Calculated properties

Cu3Be4Al5O16 (space group P-1)
functional: r2SCAN+U
ρ_calc: 4.37 g/cc
formation energy ΔEcp relative to the most competing phases: 48 meV per atom

La12NaO24Sn2V (space group R3)
functional: HSE06
theoretical band-gap energy: 3.31 eV

Fe4InMn2ScSn5 (space group Amm2)
functional: r2SCAN
remark: the magnetic order is undecided
magnetic moment per atom: 0.00 μ_B/atom

PrRhSi (space group P4/nmm)
functional: r2SCAN
ρ_calc: 7.09 g/cc
DOS at the Fermi level: 0.142 per eV per atom

AsBiO3 (space group P212121)
functional: r2SCAN
theoretical band-gap energy: 3.00 eV

MoS4Zn (space group I-4)
functional: vdW-DF3-opt2
ρ_calc: 3.45 g/cc
formation energy ΔEcp relative to the most competing phases: 331 meV per atom

zirconium monotelluride (space group R-3m), (0001) surface
functional: r2SCAN
surface energy per unit area: 0.07 J/m²

Be5SiZr3 (space group P-6m2), element: Si
functional: r2SCAN
specific surface energy of the easiest face in its most favourable termination: 1.87 J/m²
work function ϕ of the energetically favoured termination of the easiest-to-form crystal face: 3.18 eV
exposed Si fraction on the most stable surface (top view): 0.00 %